First-principles data

Formula, Space group, System, Theory, Remark, Result
SrLa2InN, P2/m, "Ge_In, on 1 of 6 sublattice sites", r²SCAN+SOC, -, "near-Fermi-level density of states (DOS, window half-width ≈ 0.4 eV) 0.423 states/eV per atom"
Pt4Ni3Al2, C2/m, "Co_Pt (next to 4 Al, 4 Ni and 4 Pt), on 1 of 16 sublattice sites", DFT-r2SCAN, "doubtful: the cells may be in different spin or electronic states, so their differences needn't come from the stated change", "near-Fermi-level density of states (DOS, window half-width ≈ 0.4 eV) 0.710 states/eV per atom"
LaAl3Ge2, P6_3/mmc, "Zn_Al (7-fold site), on 1 of 18 sublattice sites", DFT-r2SCAN, -, "near-Fermi-level density of states (DOS, window half-width ≈ 0.4 eV) 0.412 states/eV per atom"
Ca2Ir4InGe3, C222, "Ga_Ge (5-fold site), on 1 of 9 sublattice sites", DFT-HSE06, "doubtful: the cells may differ in a second way, such as a distortion that only some of them made, so their differences needn't come from the stated change", "near-Fermi-level density of states (DOS, window half-width ≈ 0.4 eV) 0.289 states/eV per atom"
Sr9YAg4Zn2, Cm, intermediate pair configuration, optPBE-vdW, -, "near-Fermi-level density of states (DOS, window half-width ≈ 0.4 eV) 0.901 states/eV per atom"
FeNiB, Pnma, "Ga substituting for B, 25% Ga", DFT-r2SCAN, -, "near-Fermi-level density of states (DOS, window half-width ≈ 0.4 eV) 0.476 states/eV per atom; spin polarization P close to the Fermi level -53.68 %; net spin magnetization integrated over the cell 10.82 Bohr magnetons; largest local magnetic moment (spin contribution) 2.752 Bohr magnetons"
YbSi3, I4/mmm, -, SG4, -, "near-Fermi-level density of states (DOS, window half-width ≈ 0.4 eV) 0.336 states/eV per atom"
FeCo8, C2/m, -, HISS, "doubtful: the cells may be in different spin or electronic states, so their differences needn't come from the stated change", "near-Fermi-level density of states (DOS, window half-width ≈ 0.4 eV) 0.226 states/eV per atom; spin polarization P close to the Fermi level -17.20 %; largest local magnetic moment (spin contribution) 3.405 Bohr magnetons"
ordered WSe0.5Te1.5, -, free-standing 2D crystal, r²SCAN+rVV10, -, "near-Fermi-level density of states (DOS, window half-width ≈ 0.4 eV) 0.193 states/eV per atom"
Y3CTe, Cmcm, "Ti_Y (14-fold site), on 1 of 18 sublattice sites", DFT-r2SCAN, -, "near-Fermi-level density of states (DOS, window half-width ≈ 0.4 eV) 0.656 states/eV per atom"
Pd3Ag2Sn, P2/m, -, r²SCAN+SOC, -, "near-Fermi-level density of states (DOS, window half-width ≈ 0.4 eV) 0.315 states/eV per atom"
Ni6CuGe, P-6m2, "Fe_Ni (site 1 of 2), on 1 of 18 sublattice sites", DFT-HSE06, "doubtful: the cells may be in different spin or electronic states, so their differences needn't come from the stated change", "near-Fermi-level density of states (DOS, window half-width ≈ 0.4 eV) 0.281 states/eV per atom; spin polarization P close to the Fermi level -20.60 %; net spin magnetization integrated over the cell 15.68 Bohr magnetons; largest local magnetic moment (spin contribution) 3.407 Bohr magnetons"
CsCl-type LaTl, Pm-3m, -, vdW-DF3-opt2, -, "near-Fermi-level density of states (DOS, window half-width ≈ 0.4 eV) 0.920 states/eV per atom"
TaNiSi, Pnma, -, DFT-r2SCAN, -, "near-Fermi-level density of states (DOS, window half-width ≈ 0.4 eV) 0.542 states/eV per atom"
ordered TaW0.75Mo0.25, Pmmm, "Hf_Ta (next to 4 Mo and 4 W), on 1 of 16 sublattice sites", DFT-HSE06, -, "near-Fermi-level density of states (DOS, window half-width ≈ 0.4 eV) 0.697 states/eV per atom"
Zr8CO3, C2/m, "v_Zr[0] (site 2 of 3), periodic cell with 36 atoms", DFT-PBEsol, -, "near-Fermi-level density of states (DOS, window half-width ≈ 0.4 eV) 0.702 states/eV per atom"
Y2RhSi2, C2/m, -, DFT-r2SCAN, -, "near-Fermi-level density of states (DOS, window half-width ≈ 0.4 eV) 0.586 states/eV per atom"
Mn4Co5Ni, P4/mmm, "v_Ni[0], periodic cell with 40 atoms", r²SCAN+rVV10, -, "near-Fermi-level density of states (DOS, window half-width ≈ 0.4 eV) 0.880 states/eV per atom; spin polarization P close to the Fermi level 12.27 %; net spin magnetization integrated over the cell 79.44 Bohr magnetons; largest local magnetic moment (spin contribution) 3.299 Bohr magnetons"
Mg2Sc2Au2AgZn, P-4m2, -, mBEEF, -, "near-Fermi-level density of states (DOS, window half-width ≈ 0.4 eV) 0.491 states/eV per atom"
Pd2ZnIn, P4/mmm, "Hg substituting for In, 1 in 8", DFT-PBEsol, -, "near-Fermi-level density of states (DOS, window half-width ≈ 0.4 eV) 0.372 states/eV per atom"
V4MoAl, P4/mmm, "Tl_Al, on 1 of 4 sublattice sites", rMS-RPBEl, -, "near-Fermi-level density of states (DOS, window half-width ≈ 0.4 eV) 0.950 states/eV per atom"
Ni7Si, Fm-3m, "v_Si[0], periodic cell with 32 atoms", DFT-PBEsol, -, "near-Fermi-level density of states (DOS, window half-width ≈ 0.4 eV) 1.309 states/eV per atom; spin polarization P close to the Fermi level -39.71 %; largest local magnetic moment (spin contribution) 0.522 Bohr magnetons"
SrAg8Ga4, P-1, -, r²SCAN+D4, -, "near-Fermi-level density of states (DOS, window half-width ≈ 0.4 eV) 0.286 states/eV per atom"
Ba5BiAs2, I4/mcm, "neutral Ba vacancy (4-fold site), 32-atom cell", DFT-PBEsol, doubtful: it relaxed to a cell whose proportions differ from the given one's by over 8%, "near-Fermi-level density of states (DOS, window half-width ≈ 0.4 eV) 0.427 states/eV per atom"